{"compound": "PbGe3Si2N8", "space_group": "C2, #5", "method": "DFT (PBEsol)", "calculated bandgap [eV]": 1.30}
{"compound": "ZrCo6Ge6", "space_group": "P6/mmm, #191", "system": "+1.6% equibiaxial strain in (11-20)", "method": "DFT-LDA", "calculated bandgap [eV]": 0.00}
{"compound": "Pb2ZrHfO6", "space_group": "Fm-3m, #225", "method": "DFT (PBEsol)", "calculated bandgap [eV]": 2.37}
{"compound": "GeSi2", "space_group": "P-3m1, #164", "system": "under uniaxial strain of +2.4% in the [1-100] direction", "method": "GW (G0W0@PBE)", "calculated bandgap [eV]": 0.79}
{"compound": "CsNaClI", "space_group": "R3m, #160", "method": "DFT (PBE)", "calculated bandgap [eV]": 3.51}
{"compound": "ScGe2SbTe5", "space_group": "P3m1", "method": "HSE06 hybrid DFT", "calculated bandgap [eV]": 0.65}
{"compound": "CdI2-type MgI2", "space_group": "P-3m1", "system": "+2.25% shear strain between [1-100] and [11-20]", "method": "GW (G0W0@LDA)", "calculated bandgap [eV]": 5.01}
{"compound": "Mg2Cu3O5", "space_group": "I-4m2, #119", "method": "TPSS", "calculated bandgap [eV]": 0.00}
{"compound": "Ti2CrS2Se4", "space_group": "P3m1", "method": "DFT-LDA", "calculated bandgap [eV]": 0.00}
{"compound": "AlV3O6", "space_group": "Pm, #6", "method": "DFT (PBEsol)", "calculated bandgap [eV]": 0.00}
{"compound": "In3Ga3AlAs7", "space_group": "R3m, #160", "method": "DFT (PBE)", "calculated bandgap [eV]": 0.00}
{"compound": "Y3Ni13B2", "space_group": "P6/mmm, #191", "system": "4.5 GPa", "method": "r2SCAN meta-GGA", "calculated bandgap [eV]": 0.00}
{"compound": "Bi3SbTe6", "system": "sheet, +1.2% uniaxial strain along a shortest lattice vector", "method": "HSE06@PBE", "calculated bandgap [eV]": 1.21}
{"compound": "Pb5CdTe6", "space_group": "C2/m, #12", "system": "under uniaxial strain of +1% in the [100] direction", "method": "DFT-LDA", "remark": "doubtful: the gap is so narrow that the bands may be crossed or inverted", "calculated bandgap [eV]": 0.14}
{"compound": "NaLiTaNbO6", "space_group": "R3, #146", "system": "(11-20) biaxial strain, ε∥ = +3%, ε⊥ = 0", "method": "HSE06@PBE", "calculated bandgap [eV]": 4.94}
{"compound": "Ga8P3As3Sb2", "space_group": "Pm", "system": "+3.6% shear strain between [001] and [010]", "method": "PBE0@PBE", "remark": "doubtful: a single step from semilocal orbitals may not be sound here", "calculated bandgap [eV]": 1.41}
{"compound": "Pb2AlNbO6", "space_group": "Pmm2, #25", "method": "HSE06@PBE", "calculated bandgap [eV]": 2.71}
{"compound": "willemite-II Si3N4", "space_group": "I-43d", "method": "DFT-LDA", "calculated bandgap [eV]": 3.93, "measured": "Si3N4 (amorphous): band gap 5.0 eV (stoichiometric)"}
{"compound": "Fe2PtCo", "space_group": "Cmmm, #65", "method": "WC", "calculated bandgap [eV]": 0.00}
{"compound": "Nb2TiVS8", "space_group": "Cm, #8", "system": "+1% equibiaxial strain in (001)", "method": "HSE06 hybrid DFT", "calculated bandgap [eV]": 0.00}
{"compound": "CaScGa8", "space_group": "C2/m, #12", "system": "+2.25% [001]/[010] shear strain", "method": "DFT (PBEsol)", "calculated bandgap [eV]": 0.00}
{"compound": "ZrTiCo2Bi2", "space_group": "P-4m2, #115", "system": "at the lattice parameters of ZrTiCo2Sb2", "method": "HSE03", "calculated bandgap [eV]": 1.14}
{"compound": "CuAg2AuSn2", "space_group": "P-3m1, #164", "method": "DFT-LDA", "calculated bandgap [eV]": 0.00}
{"compound": "GeSi5N8", "space_group": "I-4", "system": "-0.8% biaxial strain in the (001) plane", "method": "DFT (PBE)", "calculated bandgap [eV]": 3.60}
{"compound": "CrZrCN", "space_group": "R3m, #160", "system": "-0.5% equibiaxial strain in (0001)", "method": "DFT (PBE)", "remark": "not the ground state", "calculated bandgap [eV]": 0.00}
{"compound": "ordered Sn0.6Ge0.4", "space_group": "P4/mbm, #127", "system": "under uniaxial strain of +0.5% in the [110] direction", "method": "r2SCAN meta-GGA", "calculated bandgap [eV]": 0.00}
{"compound": "InGa2AlSb4", "space_group": "Pmm2, #25", "system": "-1.6% equibiaxial strain in (001)", "method": "DFT (PBEsol)", "calculated bandgap [eV]": 0.19}
{"compound": "Ba4PbTi5O15", "space_group": "P4/mmm, #123", "system": "under uniaxial strain of -1% in the [110] direction", "method": "DFT (PBE)", "calculated bandgap [eV]": 1.76}
{"compound": "GeSn2N4", "space_group": "P21/m, #11", "system": "+2% [001] uniaxial strain, lateral dimensions fixed", "method": "DFT (PBEsol)", "calculated bandgap [eV]": 0.38}
{"compound": "Ba2SnTiO6", "space_group": "Amm2", "system": "-1% biaxial strain in the (001) plane", "method": "DFT (PBEsol)", "calculated bandgap [eV]": 2.36}
{"compound": "TiNbAlC", "space_group": "P-6m2", "system": "+3% uniaxial strain along [0001]", "method": "r2SCAN meta-GGA", "calculated bandgap [eV]": 0.00}
{"compound": "AlBP2", "space_group": "C2/m", "system": "at 4 GPa", "method": "DFT (PBEsol)", "calculated bandgap [eV]": 0.00}